{"formula": "LiAlH₄", "sg": "I4₁/a", "xc": "DFT (r2SCAN)", "ρ [g/cm^3]": 1.18, "formation energy with respect to competing phases [meV per atom]": 35, "cohesive energy of the solid [eV atom⁻¹]": 2.61, "experiment": "LiAlH4 (P21/c): cohesive energy = 1472.7 kJ/mol (298 K); LiAlH4 (phase not stated): density = 0.917 g/cm³ (298 K, monoclinic)"}
{"formula": "Ti₂PBr₂", "sg": "R3̄m", "xc": "r²SCAN+D3", "ρ [g/cm^3]": 4.63, "formation energy with respect to competing phases [meV per atom]": 19, "N(EF) [per eV per atom]": 0.22}
{"formula": "NaCu6As2Se", "sg": "Cm", "xc": "DFT (r2SCAN)", "ρ [g/cm^3]": 6.09, "formation energy with respect to competing phases [meV per atom]": 79, "cohesive energy of the solid [eV atom⁻¹]": 3.42, "N(EF) [per eV per atom]": 0.28}
{"formula": "YbFe₂Si₂", "sg": "I4/mmm", "xc": "DFT (r2SCAN)", "ρ [g/cm^3]": 7.41, "formation energy with respect to competing phases [meV per atom]": -40, "cohesive energy of the solid [eV atom⁻¹]": 4.62, "N(EF) [per eV per atom]": 0.87}
{"formula": "CaCu₂O₄", "sg": "I4₁/a", "xc": "DFT (PBE)", "ρ [g/cm^3]": 4.82, "formation energy with respect to competing phases [meV per atom]": -53, "cohesive energy of the solid [eV atom⁻¹]": 4.36}
{"formula": "Sr₂As₂O₂Se₃", "sg": "C2", "xc": "DFT (r2SCAN)", "ρ [g/cm^3]": 4.71, "formation energy with respect to competing phases [meV per atom]": 20, "cohesive energy of the solid [eV atom⁻¹]": 4.11}
{"formula": "RbLiFeTe₂", "sg": "I4̄m2", "xc": "DFT (r2SCAN)", "ρ [g/cm^3]": 4.49, "formation energy with respect to competing phases [meV per atom]": 33, "cohesive energy of the solid [eV atom⁻¹]": 3.11}
{"formula": "Cs₃CoCl₅", "sg": "I4/mcm", "xc": "r²SCAN+U+rVV10", "ρ [g/cm^3]": 3.53}